{"compound": "a-In–Ga–Zn–O with cation ratio In:Ga:Zn = 4:1:1", "system": "O atom (of a hydroxyl; neighbours Ga at 2.00 Å (which has 6 O), In at 2.18 Å (6 O), In at 2.51 Å (6 O); H at 0.993 Å; 0.99 Å from the defect) at interstitial H (charge +1; as a hydroxyl; nearest metals Ga at 2.4 Å, In at 2.6 Å, In at 2.6 Å, In at 2.9 Å and Ga at 3.2 Å)", "method": "LAK on r²SCAN geometries", "remark": "such values missed their lab check; a learned potential made the glass", "¹⁷O quadrupole coupling constant (C_Q) [MHz]": -4.94, "electric field gradient asymmetry parameter": 0.01}
{"compound": "CO₂(ads) → CO(ads) + O(ads) on Si-terminated PtSi(011) (axes b < a < c)", "method": "harmonic transition-state theory on r²SCAN+rVV10//rev-vdW-DF2", "remark": "the same calculation in rev-vdW-DF2 missed its lab check on barriers; the surface itself rearranges", "log10 of the reverse rate constant in s⁻¹ at 300 °C, per site at unit coverages": 11.1}
{"compound": "α-quartz silicon(IV) oxide", "system": "nearest-neighbor Hᵢ–C_O pair, net spin moment: 0 μB for charge +1, 1 μB for charge 0", "method": "HSE06", "mass-weighted displacement ΔQ between charge states +1 and 0 [amu^½ Å]": 1.78, "largest atomic displacement between the +1 and 0 charge states [Å]": 0.15}
{"compound": "elementary step Co(CO)(NO)* → Co(CO)* + NO* on CoAl(110) with mixed Al/Co termination", "method": "harmonic transition-state theory on rev-vdW-DF2", "remark": "this method missed its lab check on barriers; the saddle has no imaginary mode on a rigid slab", "log10(k1/s⁻¹), forward step, T = 200 °C": 7.1, "log10(k1/s⁻¹), forward step, T = 300 °C": 8.1, "log10(k1/s⁻¹), forward step, T = 400 °C": 8.8, "log10 of the reverse rate constant in s⁻¹ at 300 °C, per site at unit coverages": 10.9}